Computed values

| Crystal | Case | Method | Remark | Calculated E_gap (of a single domain, on the supercell's k-mesh) [eV] | Calculated E_gap (with the walls, on the supercell's k-mesh) [eV] | Valence-band offset relative to a single domain [eV] | Conduction band edge relative to a single domain's [eV] |
|---|---|---|---|---|---|---|---|
| 180° domain wall of (010) orientation in HfO₂ in its polar orthorhombic Pca2_1 structure | unflipped tetragonal pattern, half-cell-shifted polar layers, under +3% (a) and 0% (b) strain orthogonal to the polar axis | r2SCAN+rVV10 | not checked against measurements | 4.99 | 4.92 | 0.09 | 0.02 |